1. gallium aluminum nitride (GaAl2N3), slab cut parallel to the (010) plane, slab thickness ca. 14 Å, Miller indices {110} in the underlying cubic lattice, In substitution at the outermost Al positions: DFT (PBEsol) IP 5.34 eV
2. CaInO2Cl [C2/m], (100) surface, 21.6 Å film: HISS IP 7.75 eV
3. Sc2Sb2Se3Te3, nanosheet: WC (remark: doubtful) IP 5.00 eV
4. Pb2SeTe [I41/amd], (100) surface, 15.7 Å film: DFT (PBEsol) IP 4.46 eV
5. ScSbTe(001) surface [Pnma], film thickness 14.5 Å: DFT (PBEsol) IP 4.21 eV
6. tantalum aluminum nitride (TaAlN2) [P3m1], (11-20)-oriented surface, film thickness 4.7 Å: r2SCAN meta-GGA IP 3.27 eV
7. ScOBr, neutral missing O atom in a sheet, 24 atoms per supercell: HSE06 hybrid DFT IP 5.68 eV
8. Na2UO4 [Pbam], (100) surface, 5.7 Å film: HISS+SOC IP 6.95 eV
9. Mg3SSe2(001) surface [Immm], film thickness 11.4 Å: r2SCAN meta-GGA IP 5.24 eV
10. titanium tungsten oxide (TiWO5) [Cm], (010)-oriented surface, film thickness 7.6 Å: r2SCAN meta-GGA IP 7.34 eV
11. rhodium gallium selenide (RhGaSe3), neutral missing Ga atom in a sheet, 20 atoms per supercell: r2SCAN meta-GGA IP 5.71 eV
12. Sc4SnC2Se(11-20) surface [P-6m2], film thickness 8.5 Å: HSE06 hybrid DFT IP 3.73 eV